Simulation summary

monoclinic KNi₃(PO₄)(P₂O₇) in P2₁/c was studied in r2SCAN+U, where its shear modulus of elasticity equals 51 GPa and its E equals 128 GPa.